DFT results

compound & symmetry & functional & theoretical lowest direct G₀W₀ quasiparticle gap including SOC [eV] & theoretical G₀W₀+SOC gap difference Eg(direct) − Eg(fundamental) [eV] \\
\hline
MgBe2N2 & P-3m1, No. 164 & G₀W₀@r²SCAN & 7.38 & 1.16 \\
InAlP2 & P-4m2, No. 115 & G₀W₀@r²SCAN (with r²SCAN's spin-orbit coupling added) & 2.66 & 0.26 \\
ZnIn2SnP4 & Pmn21 & G₀W₀@r²SCAN (with r²SCAN's spin-orbit coupling added) & 1.56 & 0.00 \\
zinc antimonate & P4_2/mnm, No. 136 & G₀W₀@r²SCAN (with r²SCAN's spin-orbit coupling added) & 3.25 & 0.00 \\
ScAlO3 & P63/mmc & G₀W₀@r²SCAN & 7.32 & 0.21 \\
Na3BiSb2Se6 & P-1, No. 2 & G₀W₀@r²SCAN (with r²SCAN's spin-orbit coupling added) & 1.64 & 0.11 \\
6H-silicon carbide & P6_3mc, No. 186 & G₀W₀@r²SCAN & 4.46 & 1.21 \\
cadmium silicon arsenide & P-42c, No. 112 & G₀W₀@r²SCAN (with r²SCAN's spin-orbit coupling added) & 0.67 & 0.12 \\
HgAl2SiAs4 & I-4, No. 82 & G₀W₀@r²SCAN (with r²SCAN's spin-orbit coupling added) & 1.53 & 0.00 \\
Na2SnBrCl3 & Imm2, No. 44 & G₀W₀@r²SCAN (with r²SCAN's spin-orbit coupling added) & 2.94 & 0.00 \\
Ba2Ge & Fm-3m & G₀W₀@r²SCAN (with r²SCAN's spin-orbit coupling added) & 0.30 & 0.00 \\
Na4CdP2 & R-3m, No. 166 & G₀W₀@r²SCAN (with r²SCAN's spin-orbit coupling added) & 2.10 & 0.16 \\